{"compound": "WMo2Se6", "space_group": "P-6m2", "system": "(0001) surface, ending in Se over Mo, Se and Se", "method": "r2SCAN+rVV10", "cleavage energy per unit area [meV Å⁻²]": 16.1, "directionally averaged tensile surface stress [N/m]": 0.0}
{"compound": "Ni2RhTe6", "space_group": "P-31m", "system": "(0001) surface, ending in 3 Te over Ni2Rh", "method": "r2SCAN+rVV10", "cleavage energy per unit area [meV Å⁻²]": 38.5, "directionally averaged tensile surface stress [N/m]": 0.8}